formula & space group & case & theory & strain energy Es [meV/atom] & σ_uniaxial (tensile > 0) [GPa] \\
\hline
FH₂La & P6/mmm, #191 & -3% uniaxial strain along [11-20], other dimensions held & WC & 5.402 & -3.502 \\